Calculated properties

## In<sub>2</sub>GaAlAs<sub>3</sub>P in Cm, -2% biaxial strain in the (001) plane
DD-RSH-CAM results
calculated E<sub>g</sub> (direct): 1.374 eV

## RbNaZnO<sub>2</sub> in C2/c
GGA-PBEsol results
bulk modulus: 57 GPa

## InAlB<sub>2</sub>N<sub>4</sub> in I-42m
GGA-PBEsol results
bulk modulus: 240 GPa

## RhCu<sub>5</sub> in Cmmm, +1.8% shear strain between [100] and [001]
HSE12s results
D(E) averaged from about 0.2 eV below to about 0.2 eV above E<sub>F</sub>: 0.257 states/eV per atom
strain energy per atom: 0.743 meV per atom
tangential stress: 1.081 GPa

## Mg<sub>2</sub>MnRuAl<sub>2</sub> in Cmmm
optB86b-vdW results
calculated energy band gap: 0.00 eV

## BaMg2Cu2 in I4/mmm, -1.5% uniaxial strain along [001]
LDA results
D(E) averaged from about 0.2 eV below to about 0.2 eV above E<sub>F</sub>: 0.564 states/eV per atom
uniaxial tensile stress (negative in compression): -0.463 GPa

## ZnAl4P4S in R3m, on the lattice of ZnGa4P4S
MACE-MPA-0 (machine-learned potential) results
remark: without LO-TO splitting
maximum zone-center phonon frequency (no LO-TO splitting): 433 cm^-1

## InAl3P3Sb in R3m
HISS results
calculated energy band gap: 1.30 eV

## Al3Cu3NbTa in P4mm
r2SCAN+SOC results
calculated energy band gap: 0.00 eV

## W<sub>2</sub>Co<sub>3</sub>Al in Cmmm, -2.4% biaxial strain in the (001) plane
r²SCAN results
calculated energy band gap: 0.00 eV

## TiRu2NiAl2 in Cmmm
HSE results
remark: without LO-TO splitting
maximum zone-center phonon frequency (no LO-TO splitting): 364 cm^-1

## AgSn2 in I4/mcm
GGA-PBEsol results
remark: doubtful: the k-mesh, or the interpolation on it, may be too coarse
highest phonon frequency at q = 0 for the cell used in the calculation: 165.4 cm^-1

## CuBi2MnO6 in C2/m
HISS results
remark: not the ground state
electron band mass: 0.71 m_0

## Zn5SSe3Te in R3m
SevenNet-l3i5 (machine-learned potential) results
cell volume per atom: 24.1 Å3/atom

## Hf<sub>2</sub>PdIr in Fm-3m
GGA-PBEsol results
cell volume per atom: 17.3 Å3/atom

## Al<sub>2</sub>PAs in P3m1, +1.2% biaxial strain in the (0001) plane
HSE results
calculated E<sub>g</sub> (direct): 2.542 eV
strain energy per atom: 3.534 meV per atom
average in-plane stress (tensile positive): 2.180 GPa